Computed values

Within HSE06 ΔSCF on r2SCAN+rVV10 geometries, a surface Ge atom (bonded to 3 Ge, and to Ge of the adsorbate; 0.4 Å below the adsorbate-free surface's top heavy atom) beside reacted GeH4 (split into GeH3 (on Ge) and H (on Ge)) on bare Ge(100), with buckled dimers (p(2×2)) (coverage 0.78 per nm²) (remark: its lab check passed, but had no case like this; a 3p hole stands in for the 3d one; other products may be lower) is found to have a Ge 3d5/2 BE (vs. E_vac of the adsorbate-free surface, one-point calibration to experiment) of 34.10 eV and a germanium 3d5/2 core-electron binding energy shift (ΔCEBE) from the same level in the substrate of 0.27 eV.

Within r2SCAN ΔSCF on r2SCAN+rVV10 geometries, a surface Ge atom (bonded to H, Si and Ge, and to O of the adsorbate; level with the adsorbate-free surface's top heavy atom) beside reacted O3 (split into O (on Si) and O2 (on Ge and Si)) on Si0.5Ge0.5(100)-(2×1), with one H on each dimer atom (coverage 0.82 per nm²) (remark: one random arrangement of the alloy; a 3p hole stands in for the 3d one; other products may be lower) is found to have a Ge 3d5/2 BE (vs. E_vac of the adsorbate-free surface, one-point calibration to experiment) of 34.49 eV, a germanium 3d5/2 core-electron binding energy shift (ΔCEBE) from the same level in the substrate of 0.85 eV, an initial-state Ge 3d5/2 chemical shift referenced to the substrate signal of 0.39 eV and a final-state contribution to the Ge 3d5/2 core-level shift relative to the substrate peak of 0.46 eV.